Calculated properties

crystal, space group, system, functional, remark, formation energy from the elements [eV/atom], experiment
GeHfSn2Si2N8, Pm, -, GGA-PBE, -, -0.52, -
NiCo2Fe, #123, -, r²SCAN, doubtful: it includes the strain energy of another functional's geometry, -0.06, -
TaSe4, #124, -, GGA-PBE, -, -0.50, -
Y4P2S3, #215, -, GGA-PBE, -, -1.38, -
WTaS4, #8, -, r2SCAN+rVV10, -, -1.12, -
ReNa2I6, -, freestanding sheet, GGA-PBEsol, -, -0.69, -
TiSSe, #156, -, PBE+D3(BJ), -, -1.28, -
TaWN2, P3m1, -, GGA-PBEsol, -, -0.54, -
AlGaLi2O4, #20, -, GGA-PBEsol, -, -2.40, -
Ag2InSb, #25, -, LDA, -, 0.11, -
MoWTe4, #12, -, LDA, doubtful: it includes the strain energy of another functional's geometry, -0.19, -
NbVC2, #187, -, GGA-PBEsol, -, -0.14, -
SnSb2Te4, R-3m, -, LDA, -, -0.18, "formation enthalpy = -143.6 kJ/mol (298 K, EMF measurements)"
Na4SiGeSO5, #8, -, r²SCAN, doubtful: it includes the strain energy of another functional's geometry, -1.97, -
WSSe, #160, "freestanding sheet, number of layers: 1", PBE+D3(BJ), -, -0.65, -
GeSnSi2O8, #143, -, GGA-PBEsol, doubtful: it includes the strain energy of another functional's geometry, -2.10, -
NiW2TiGe8, #6, -, PET-OMat-S (machine-learned potential), -, -0.04, -
MgSb2, P21/m, -, PET-OMat-S (machine-learned potential), -, -0.06, -
Fe2O3 (iron sesquioxide), #167, -, GGA-PBE, doubtful: it includes the strain energy of another functional's geometry, -1.20, "formation enthalpy = -824.2 kJ/mol (α, 298 K)"
monoclinic GaInO3, -, -, r²SCAN, -, -1.97, -
Al10As2Sb3P5, #6, -, GGA-PBE, doubtful: it includes the strain energy of another functional's geometry, -0.43, -
MgSiO3 (magnesium metasilicate), #72, -, SevenNet-0 (machine-learned potential), -, -2.81, "MgSiO3 (enstatite, Pbca): formation enthalpy = -1545.6 kJ/mol (298 K, assessed for consistency with phase equilibria)"
Cd3STe2, #8, -, PET-OMat-S (machine-learned potential), -, -0.49, -
SrRuO3 (monostrontium ruthenate), #63, -, MACE-MPA-0 (machine-learned potential), -, -1.89, -
V3GeN, #63, -, PET-OMAD-S (machine-learned potential), -, -0.86, -
GaIn2Al3N6, #1, -, MACE-MPA-0 (machine-learned potential), -, -0.80, -
Al2NP, R3m, -, PBE+D3, doubtful: it includes the strain energy of another functional's geometry, -0.71, -
Ta2VN3, P-62m, -, GGA-PBEsol, -, -1.35, -
Fe2SSe, #99, "freestanding sheet, number of layers: 1", rev-vdW-DF2, -, -0.38, -
Zn2Cd2TeSe2S, P2, -, r²SCAN, -, -0.72, -
PtSn2S2Se4, #8, -, LDA, doubtful: it includes the strain energy of another functional's geometry, -0.42, -
GeSb2Se2Te2, #160, -, LDA, doubtful: it includes the strain energy of another functional's geometry, -0.03, -